Computed values

r²SCAN ΔSCF gives a tellurium divacancy in zinc blende cadmium(II) telluride (F-43m) (charge 0, atom: Cd with 1 Cd at 2.75 Å and 2 Te at 2.99 Å, part of the defect) (remark: such values missed their lab check, which had only other elements) a Cd 3d core-level shift relative to the perfect crystal of -0.11 eV, a Cd 3d BE shift due to initial-state effects, relative to the perfect lattice of -0.19 eV and a final-state contribution to the Cd 3d core-level shift relative to the perfect crystal of 0.08 eV.